We ran optB88-vdW//rev-vdW-DF2 on *CHNH₂ → *CHNH + *H over Rh(111) (remark: not checked against measurements) and found that its Δ_rE for separately adsorbed species is -0.03 eV.
When the reaction MoCl5 → MoCl4* + Cl* at a full inhibitor layer of butylsilane (bound by SiH3(nBu) + H* → SiC4H11* + H2; 2.7 per nm²) on amorphous Al₂O₃ film surface with an areal OH density of 7.2/nm² (surface cell area 1.11 nm²) is calculated with HSE06-D3(BJ)//r2SCAN+rVV10 (remark: not checked against measurements; one patch of a glass that a learned potential made; the slab has a lower form), the ΔE_r for forming the adsorbed products from the non-interacting reactants is -0.88 eV.
We ran rev-vdW-DF2//r2SCAN+rVV10 on the reaction MoOF4 → MoOF3* + F* at a full inhibitor layer of acetylacetone (enol) (bound by Hacac → C5H7O2* + ½ H2; 3.3 per nm²), less one molecule per cell, on clean Mo(110) (surface cell area 1.54 nm²) (remark: not checked against measurements; its electronic state is in doubt) and found that its ΔE_r for forming the adsorbed products from the non-interacting reactants is -2.66 eV.
When the reaction Cl* + H* → HCl(g) (recombinative desorption) at the two atoms of one dimer (Si-Cl and Si-H) on otherwise H-covered Si(001)-2×1, strained by +3.0% in its plane (2.51 nm² cell) is calculated with r2SCAN+rVV10 (remark: not checked against measurements), the energy change of reaction, final state = separated products is 3.02 eV, the energy change of reaction up to the adsorbed products is 2.76 eV and the desorption energy E_des (gaseous product) is 0.26 eV.
When the reaction HCl* → Cl* + H* on Si-terminated CoSi2(111) precovered with 16.1 Si per nm² (supercell area of 1.12 nm²) is calculated with optB88-vdW//rev-vdW-DF2 (remark: not checked against measurements), the Δ_rE for separately adsorbed species is -1.52 eV.
When the reaction Ni(cyclo[CCHCHCHCH])(CH2CHCH2)* → Ni(CH2CHCH2)* + cyclo[CCHCHCHCH]* on Ni-terminated δ-Ni2Si(100) (axes b < a < c) is calculated with r2SCAN+rVV10//rev-vdW-DF2 (remark: this method puts whole depositions too far uphill), the Δ_rE for separately adsorbed species is 0.27 eV.
We ran r2SCAN+rVV10//rev-vdW-DF2 on the reaction AlCl3F* → AlCl2F* + Cl* on Al/Rh-terminated RhAl(110) (remark: this method puts whole depositions too far uphill) and found that its Δ_rE for separately adsorbed species is -0.29 eV.
When the W(110) surface reaction step WBr₅(s) + SiH₃(s) → WBr₄(s) + SiH₃Br(s), with (s) denoting an adsorbed surface species is calculated with optB88-vdW//rev-vdW-DF2 (remark: this method puts whole depositions too far uphill), the Δ_rE for separately adsorbed species is -0.08 eV.
We ran optB88-vdW//r2SCAN+rVV10 on the reaction [C4H7O2]* + Ru(EtCp)2 → EtCp* + [C4H7O2]Ru(EtCp) (Ru(EtCp)2 = bis(ethylcyclopentadienyl)ruthenium) at a full inhibitor layer of butanoic acid (bound by nPrCOOH + OH* → C4H7O2* + H2O; 3.4 per nm²) on amorphous SiO2 with 4.1 OH per nm² (1.45 nm² cell) (remark: not checked against measurements; one patch of a glass that a learned potential made; the separated products may be too high; the slab has a lower form) and found that its ΔE_r for non-interacting reactants going to non-interacting products is 3.00 eV.
We ran RPBE//r2SCAN+rVV10 on the etch step *IrF + *F → IrF2(g) (the Ir is an adatom, and takes F from the terrace) on Ir(111) with 3.9 F/nm² on the terrace (1.02 nm² supercell) (remark: not checked against measurements) and found that its ΔE_r to the lowest-energy adsorbed product found is 0.30 eV.
When the CHOH* → CH* + OH* step on the Ni/Si-terminated NiSi(010) slab (bulk axes ordered b < a < c) is calculated with r2SCAN+rVV10//rev-vdW-DF2 (remark: not checked against measurements), the Δ_rE for separately adsorbed species is -1.51 eV.
When the reaction HfCl4 → HfCl3* + Cl* at a full inhibitor layer of (dimethylamino)trimethylsilane (bound by SiMe3(NMe2) + H* → SiC3H9* + C2H7N; 3.4 per nm²), less one molecule per cell, on amorphous InGaZnO₄ film surface with an areal OH density of 6.9/nm² (surface cell area 1.16 nm²) is calculated with optB88-vdW//r2SCAN+rVV10 (remark: not checked against measurements; one patch of a glass that a learned potential made; the slab has a lower form), the ΔE_r for forming the adsorbed products from the non-interacting reactants is -1.83 eV.